Computed values

Ge on Al's site next to Sc on Al's site in wurtzite AlN in P63mc (charge 0, spin 1/2, about C1 symmetry, nucleus: Al with 4 N at 1.88 to 1.90 Å, 5.23 Å from the atom with the most spin) was studied in DD-PBE0 on HSE06 geometries (remark: this charge is never the stable one; rough, as it's sensitive to the k-mesh; the isotropic part lacks core polarization), where its isotropic component of the aluminum-27 hyperfine interaction equals 17.4 MHz and its ²⁷Al dipolar hyperfine coupling b (A∥ = a_iso + 2b) equals 0.66 MHz.
Within r2SCAN on HSE06 geometries, the magnesium–silicon complex (MgAl–SiAl) in α-Al₂O₃ in R3̄c, no. 167 (charge -1, spin 1/2, about C1 symmetry, nucleus: Al with 6 O at 1.83 to 2.01 Å, 3.37 Å from the atom with the most spin) (remark: this charge is never the stable one; the isotropic part lacks core polarization) is found to have an isotropic component of the aluminum-27 hyperfine interaction of 22.1 MHz and a ²⁷Al dipolar hyperfine coupling b (A∥ = a_iso + 2b) of 1.16 MHz.